formula & case & method & remark & result \\
\hline
(2×1)-reconstructed Si(100) carrying one Cl on every dimer atom & etch step Cl(g) → Cl (on its neighbour Si), with none of the surface's bonds parted (the first reaction of Cl• near the Si-Si back bond of (*O)(*Si)(*SiCl)SiCl; O inserted in one of its back bonds), A = 1.18 nm² per surface cell & rev-vdW-DF2//r2SCAN+rVV10 & not checked against measurements; without the halogen atom's spin-orbit coupling & E_ads before reaction (negative = bound) -0.40 eV \\
β-Si₃N₄(0001) functionalized with 6.0 NH₂ and 6.0 NH per square nanometer & reaction Ta-N-H* + Si2Cl6 → Ta-N-Si(SiCl3)Cl2* + HCl (next cycle's ligand exchange; following N-H* + TaCl5 → N-TaCl4* + HCl and then N-TaCl4* + NH3 → N-TaCl3(NH2)* + HCl and then N-TaCl3(NH2)* + NH3 → N-TaCl2(NH2)2* + HCl and then N-TaCl2(NH2)2* + NH3 → N-TaCl(NH2)3* + HCl and then N-TaCl(NH2)3* + NH3 → N-Ta(NH2)4* + HCl; the grafted Ta is bonded to one NH of the surface; SiCl3 = trichlorosilyl), lateral cell size 1.50 nm² & RPBE//r2SCAN+rVV10 & not checked against measurements & adsorption energy E_ads of the reactant (negative = exothermic) -0.08 eV \\